When ThBi in Pm-3m (on the lattice of ThSb) is calculated with r2SCAN, the mean NN distance is 3.347 angstrom and the average distance from the Bi site to its 8 nearest neighbors is 3.347 angstrom. When Hf1 O9 Pb3 Zr2 in Cmmm, no. 65 is calculated with PBE, the formation energy is -2.47 eV atom⁻¹. In the lab, InP3O9 (phase not stated) shows a band gap of 5.6 eV. When indium metaphosphate in Cc, no. 9 is calculated with HSE06@PBE, the calculated band-gap energy is 6.66 eV. We ran PET-OMat-S (machine-learned potential) on Hf4CN in I-4m2 (-2.25% biaxial strain in the (001) plane) and found that its volume is 15.7 Å3/atom. We ran PBE+D3(BJ) on Mo1 S2 Se2 Ta1 in P3m1, no. 156 (-3% biaxial strain in the (0001) plane) and found that its lattice strain perpendicular to the (0001) planes is 0.993 %. When nickel in Fm-3m, no. 225 (no spin) is calculated with PBE, the total energy relative to the FM-initialised calculation is 58.67 meV per Ni atom. We ran PBEsol on Ag1 Cu1 Pt2 in Fm-3m, no. 225 and found that its volume is 14.6 Å3/atom. We ran PBEsol on ordered Hf<sub>0.5</sub>Zr<sub>0.5</sub>Se<sub>2</sub> in Pmmn, no. 59 and found that its ρ is 7.020 g/cm3, its mean NN distance is 2.660 angstrom, its length of lattice vector a is 4.572 angstrom, its unit-cell parameter b is 4.573 angstrom, its c is 13.25 angstrom and its average distance from the Se site to its 2 nearest neighbors is 2.661 angstrom. When Co1 Ir3 Si4 in Pm, no. 6 is calculated with PBE (remark: doubtful: it includes the strain energy of another functional's geometry), the formation energy is -0.63 eV atom⁻¹. We ran Tersoff (force field) on wurtzite ZnO in P63mc (-1.2% uniaxial strain along [0001]) and found that its elastic strain energy is 0.782 meV atom⁻¹ and its σ (uniaxial, tension positive) is -1.763 GPa. We ran LDA on Mn1 O2 Zn1 in P4mm, no. 99 (remark: doubtful: it includes the strain energy of another functional's geometry) and found that its formation energy is -1.28 eV atom⁻¹. We ran r2SCAN on Al1 Mo1 in P3m1, no. 156 and found that its ρ is 6.545 g/cm3, its mean NN distance is 2.751 angstrom, its length of lattice vector a is 2.821 angstrom, its c is 13.57 angstrom and its average distance from the Mo site to its 12 nearest neighbors is 2.805 angstrom. We ran PBEsol on Cd1 Mg3 S3 Se3 Zn2 in P31m, no. 157 (-2.4% uniaxial strain along [0001]) and found that its low-frequency dielectric constant is 8.5. We ran MACE-MPA-0 (machine-learned potential) on ordered CdPbS<sub>1.5</sub>Se<sub>0.5</sub> in P3m1, no. 156 (remark: without LO-TO splitting) and found that its highest-frequency Γ mode without LO–TO splitting is 272 1/cm. We ran SCAN on Al1 Cd3 Ga1 O8 Sn1 in Cm, no. 8 (+2% biaxial strain in the (010) plane) (remark: doubtful) and found that its harmonic mean of the directional hole effective masses is 2.456 mₑ. We ran PET-MAD-S 1.6 (machine-learned potential) on niobium disilicide in I4/mmm, no. 139 (on the lattice of MoSi2) (remark: without LO-TO splitting) and found that its highest-frequency Γ mode without LO–TO splitting is 419 1/cm. We ran PET-OMat-S (machine-learned potential) on Ni3 Pd1 in Fm-3m, no. 225 (remark: without LO-TO splitting) and found that its highest-frequency Γ mode without LO–TO splitting is 229 1/cm. We ran optB86b-vdW on RuCoSi4 in R-3m and found that its volume is 13.9 Å3/atom. When F1 Mg1 N1 Zn1 in P-6m2, no. 187 (-3% biaxial strain in the (0001) plane) is calculated with PBEsol (remark: without LO-TO splitting), the highest-frequency Γ mode without LO–TO splitting is 505 1/cm. We ran PET-OMat-S (machine-learned potential) on ordered Cd<sub>0.4</sub>Hg<sub>0.4</sub>Zn<sub>0.2</sub>S in Imm2, no. 44 and found that its formation energy is -0.46 eV atom⁻¹. When La1 Ru4 Sb4 Y1 in C2/m, no. 12 (-0.75% uniaxial strain along [001]) is calculated with PBE, the largest Ru–ligand distance in the first coordination shell is 2.594 angstrom and the mean transverse normal strain is 0.276 %. When As1 Ca3 O8 P1 in R3m, no. 160 is calculated with LAK (remark: doubtful), the harmonic mean of the directional hole effective masses is 2.355 mₑ. We ran revPBE on Hg1 La1 Ni1 Si1 in Cmmm, no. 65 (+1% biaxial strain in the (001) plane) and found that its calculated band-gap energy is 0.00 eV. We ran EAM (force field) on Ag1 Ti2 in I4/mmm, no. 139 (+3% uniaxial strain along [110], other dimensions held) and found that its elastic strain energy is 5.557 meV atom⁻¹ and its σ (uniaxial, tension positive) is 3.232 GPa.